DFT results

the reaction AlH(CH3)2* → AlH(CH3)* + CH3* on Al/Ni-terminated NiAl(110) precovered with 22.4 Ni per nm², 0.94 nm² cell; r²SCAN+rVV10//rev-vdW-DF2 (remark: this method puts whole depositions too far uphill; the surface itself rearranges; may include the slab's own magnetism; the program warned about an electronic state; the layer rearranges into a higher form than its reference, and a lower one may exist; an adsorbed state may be short-lived; it may split as it lands; the layer rearranges into a lower form than its reference); reaction energy at infinite separation of the adsorbed species: -0.19 eV
loss of one O atom from adsorbed HCOOH to the Mo(321) surface, leaving CHOH* and O*, at a CO precoverage of 9.0 per nm², A = 1.11 nm²; RPBE//rev-vdW-DF2 (remark: the surface itself rearranges; the layer has a lower arrangement that the search missed; the barrier may be too high, as the path starts above the reactants' lowest state; the layer rearranges into a higher form than its reference, and a lower one may exist; the search may have missed a lower arrangement of the layer); reaction barrier measured from the adsorbed reactant: 0.29 eV